| Crystal | Case | Functional | Remark | ΔBE(O 1s) relative to the O mean in the defect-free film [eV] |
|---|---|---|---|---|
| amorphous InGaZnO₄ quenched at 270 K/ps | O atom (of a hydroxyl; neighbours Ga at 1.88 Å (which has 4 O), In at 2.24 Å (6 O), Zn at 2.25 Å (5 O); H at 1.001 Å; 1.0 Å from the defect) at interstitial H (charge +1; as a hydroxyl; nearest metals Ga at 2.3 Å, Ga at 2.7 Å, Zn at 2.7 Å, In at 2.8 Å and Zn at 3.0 Å) | HSE06 ΔSCF on r2SCAN geometries | a learned potential made the glass; without the cell's charged background, about 0.2 eV higher per unit of positive charge | 2.24 |